DFT results

We ran r²SCAN-D4//PBE0-D3(BJ) on the gas-phase reaction WCp2H2 + H2O → WCpH2(OH) + CpH (remark: not checked against measurements) and found that its reaction enthalpy at 298 K is 134.0 kJ/mol.
When the (210) surface of WSi2 (C11b structure, unreconstructed, vicinal to (110)) is calculated with LDA on rescaled PBEsol geometries (remark: not checked against measurements), the work function is 4.88 eV.
We ran DD-PBE0 on HSE06 geometries on Fe at an interstitial site in zinc-blende SiGe (an ordered alloy, charge +1, spin 3/2, about C3v symmetry, nucleus: Ge with 4 Si at 2.38 to 2.40 Å, 4.89 Å from the atom with the most spin) and found that its net spin on the atom (in its Voronoi cell) is 0.031 electrons.
When an ordered substitutional alloy with B occupying 1/8 of the Ga sites in gallium monoarsenide in #216 (neutral Ga₇BAs₈ supercell, space group F-43m, (111)[11-2] shear, all other stress components relaxed) is calculated with HSE06 on r²SCAN geometries (remark: on a coarse k-mesh that may miss the band edges), the band gap (from the highest filled to the lowest empty level, so zero if the guest adds carriers, at r2SCAN's highest stress) is 0.00 eV.
When Nb4N5 in I4/m (r2SCAN structure) is calculated with PBEsol + Boltzmann transport with a constant relaxation time (remark: the same calculation in r2SCAN missed its lab check on Hall coefficients for a constant mean free path; so anisotropic that a polycrystal's value can lie far from the mean), the ordinary weak-field Hall coefficient at 295 K (negative if electron-like) (field along a) is -1.51 ×10⁻¹⁰ m³/C, the ordinary weak-field Hall coefficient at 295 K (negative if electron-like) (field along c) is -5.65 ×10⁻¹⁰ m³/C and the ordinary weak-field Hall coefficient at 295 K (negative if electron-like) (averaged over directions) is -2.89 ×10⁻¹⁰ m³/C.
When a freestanding (101)-oriented HfO₂ thin film 16 cation layers thick, cut from the ferroelectric orthorhombic Pca2_1 phase (bulk P ∥ c, clean slab, +/− faces set by P as cut) is calculated with r²SCAN+rVV10 (remark: not checked against measurements; the film left that phase as it relaxed, and what it became depends on the search; the phase may yet survive in DFT; a lower form may have been missed), the mean cation Bader charge in cation layer 1 (counted from the polarization's positive face) is 2.58 e, the mean cation Bader charge in cation layer 2 (counted from the polarization's positive face) is 2.64 e, the mean cation Bader charge in cation layer 3 (counted from the polarization's positive face) is 2.66 e, the mean cation Bader charge in cation layer 4 (counted from the polarization's positive face) is 2.66 e, the mean cation Bader charge in cation layer 5 (counted from the polarization's positive face) is 2.66 e and the mean cation Bader charge in cation layer 6 (counted from the polarization's positive face) is 2.67 e.
When a C atom (bonded to 3 H and C; one of 6 alike) of gaseous triisopropoxooxovanadium (VO(OiPr)3) (free gas-phase molecule) is calculated with r²SCAN ΔSCF on r²SCAN+rVV10 geometries (remark: its lab check passed, but lacked some of these elements), the core-level C 1s binding energy (from the vacuum level, calibrated to one measured line) is 290.31 eV, the core-level C 1s binding-energy shift (relative to C bonded to 4 H in gaseous CH4) is -0.53 eV, the initial-state part of the C 1s shift (relative to C bonded to 4 H in gaseous CH4) is 0.30 eV and the final-state (screening) part of the C 1s shift (relative to C bonded to 4 H in gaseous CH4) is -0.83 eV.
When B replacing O in hexagonal lanthanum sesquioxide in #164 (1a site, nearest neighbours 6 La + 6 O, d_avg = 2.94 Å) is calculated with DD-RSH-CAM (remark: r2SCAN misplaces the host's 4f levels; the host's gap may be too wide), the transition level above valence band (+3/+1) is 4.33 eV, the transition level below conduction band (+3/+1) is 1.95 eV, the transition level above valence band (+1/-1) is 4.54 eV, the transition level below conduction band (+1/-1) is 1.74 eV, the transition level above valence band (-1/-2) is 4.93 eV and the transition level below conduction band (-1/-2) is 1.35 eV.
We ran r²SCAN on rescaled PBEsol geometries on a suspended 1.27 nm diameter [100]-oriented nanowire of cobalt monoaluminide in #221 (periodic Al₁₆Co₁₆ cell of 32 atoms, current parallel to the wire, at 300 K) (remark: not checked against measurements; another spin state competes) and found that its ballistic conductance (Fermi level shifted by -0.2 eV) is 9.11 G₀, its ballistic conductance (Fermi level shifted by -0.1 eV) is 9.06 G₀, its ballistic conductance (Fermi level shifted by +0.1 eV) is 11.9 G₀ and its ballistic conductance (Fermi level shifted by +0.2 eV) is 11.5 G₀.
When Cl atom transfer from adsorbed AlBrCl₂ to the Al-terminated Al₃Ti(110) surface, leaving AlBrCl* is calculated with r²SCAN+rVV10//rev-vdW-DF2 (remark: this method puts whole depositions too far uphill), the reaction energy (each species adsorbed separately) is 0.20 eV.
We ran r²SCAN-D4//rev-vdW-DF2 on solid C8H12Ge (SMILES C=[CH][Ge]([CH]=C)([CH]=C)[CH]=C) (molecular crystal, space group Pbca, 8 formula units per primitive cell, hypothetical packing copied from the Si analogue) (remark: the same calculation in rev-vdW-DF2 missed its lab check on differences between like compounds) and found that its static sublimation energy (no vibrations) is 66.1 kJ/mol, its sublimation enthalpy at 298 K (estimated as the static energy minus 2RT) is 61.1 kJ/mol and its D4 dispersion part of the static sublimation energy is 42.3 kJ/mol.
We ran r2SCAN on monolayer CuInP₂S₆ in the CuInP₂S₆-type structure (nonpolar phase at the polar phase's lattice constants, under -4% biaxial strain) (remark: not checked against measurements) and found that its energy relative to the polar form is 148.00 meV per 10-atom cell.